| crystal | case | method | remark | initial-state O 1s core-level shift (CLS) from the mean O binding energy in the defect-free film [eV] | initial-state oxygen 1s core-electron binding energy minus that of the same atom without the defect [eV] |
|---|---|---|---|---|---|
| a-InGaZnO4 | O atom (bonded to 3 In and 1 Zn; 2.53 Å from the defect) at an O vacancy holding one H (charge -1; as H on metal; the missing O was bonded to 3 In and 1 Ga; nearest metals Ga at 1.5 Å, Zn at 1.9 Å, Ga at 2.2 Å, Zn at 3.2 Å and Ga at 3.3 Å) | DFT-r2SCAN | not checked against measurements; a learned potential made the glass; metals trap two of the electrons, and in HSE06 such forms are almost never as stable as charge +1; without the cell's charged background, about 0.2 eV higher per unit of positive charge; with the core hole its sign may differ | -0.60 | -0.10 |